DFT (LDA) run on Pb3Cl2Br4 (P-3m1, #164), lattice parameters set to Sn3Cl2Br4 values finished: E_onset (α = 10 μm⁻¹) = 3.417 eV, reflectance (589 nm) = 19.91 %, real refractive index (589 nm) = 2.612, 589 nm extinction coefficient = 0.000, real refractive index (193 nm) = 1.006, 193 nm extinction coefficient = 2.042
DFT (r2SCAN) run on BaNiCl6 (R-3m), at 4 GPa finished: ΔV/V = -10.18 %
hybrid DFT (HSE06) run on intermetallic Lu3Co2Zn (P4/mmm, #123) finished: electronic DOS in a window of about ±0.2 eV centered on the Fermi energy = 0.491 states/eV per atom, near-EF spin polarization = 11.37 %, max. atomic spin moment ms = 1.608 μB
DFT-PBEsol run on La2Ir3Pd4 (Fmmm) finished: atomic volume = 18 A^3/atom
PBEsol+SOC run on TiVSn2S8 (titanium vanadium tin sulfide) (P-3m1, #164), (0001) biaxial strain, ε = -2.4% finished: max. atomic spin moment ms = 1.105 μB, max. abs. orbital moment on a single atom = 0.011 μB
DFT (r2SCAN) run on Zr4N2O5 (I4cm, #108), (110) biaxial strain, ε = -1% (remark: without LO-TO splitting) finished: maximum zone-center phonon frequency (no LO-TO splitting) = 776 1/cm
DFT (r2SCAN) run on ordered In0.25Al0.5Ga0.25Sb0.75As0.25 (Pm, #6), (001) biaxial strain, ε = +1% finished: atomic volume = 29 A^3/atom
hybrid DFT (HSE06) run on NiPtZn10 (Imm2) (remark: doubtful: it includes the strain energy of another functional's geometry) finished: enthalpy of formation = -0.2 eV per atom